DFT results

Task: estimate the r²SCAN result for Ba2HgGe [No. 225].
Answer: formation enthalpy -0.6 eV atom⁻¹

Task: estimate the r²SCAN result for SrCaMgAsSb [No. 36].
Answer: formation enthalpy -1.2 eV atom⁻¹

Q: What does r2SCAN+SOC give for K4BeBi2 [R-3m]?
A: The formation enthalpy is -0.4 eV atom⁻¹.

Task: estimate the LDA result for CdMgPt2Al [No. 119].
Answer: formation enthalpy -0.5 eV atom⁻¹

Task: estimate the MACE-MPA-0 (machine-learned potential) result for ordered Cu2Al0.5Ga0.5S3 [No. 8].
Answer: formation enthalpy -0.5 eV atom⁻¹

Task: estimate the r²SCAN result for ordered Ga0.5In0.5As0.5Sb0.5 [No. 25].
Answer: formation enthalpy -0.3 eV atom⁻¹

Task: estimate the SevenNet-l3i5 (machine-learned potential) result for ordered Ba0.5Sr0.5CdF4 [No. 8].
Answer: formation enthalpy -3.1 eV atom⁻¹

Task: estimate the AM05 result for Ag3P11 [No. 8].
Answer: formation enthalpy 0.0 eV atom⁻¹